Computed values

When MoCl5 adsorbed on Si(100)-(2×1), with one H on each dimer atom (1.18 nm² cell) is calculated with r2SCAN+rVV10, the closest Mo···H contact, Mo of the molecule to H of the surface is 1.95 angstrom and the max. Δd/d0 of the molecule's Mo-Cl bonds on adsorption is 4 %.
When bis(cyclopentadienyl)dihydridomolybdenum adsorbed on a full inhibitor layer of bis(dimethylamino)dimethylsilane (bound by SiMe2(NMe2)2 + H* → SiC4H12N* + C2H7N; 1.8 per nm²), less one molecule per cell, on amorphous Al2O3 surface bearing 7.2 OH groups per nm² (slab cell with a surface area of 1.11 nm²) is calculated with r2SCAN+rVV10 (remark: one patch of a glass that a learned potential made; the slab has a lower form), the closest Mo···H contact, Mo of the molecule to H of the surface is 2.63 angstrom, the elevation of the precursor's Mo above the highest non-hydrogen atom of the undisturbed layer is -0.2 angstrom and the total Bader charge of the adsorbed molecule is 0.05 e.
When Mo(C6H6)2 adsorbed on methylated amorphous SiO2 as a model for SiOCH, with 2.8 Si–CH3 nm⁻² and 1.4 OH nm⁻² (slab cell with a surface area of 1.45 nm²) is calculated with r2SCAN+rVV10 (remark: one patch of a glass that a learned potential made; the slab may have a lower form), the closest Mo···H contact, Mo of the molecule to H of the surface is 2.73 angstrom and the total Bader charge of the adsorbed molecule is 0.06 e.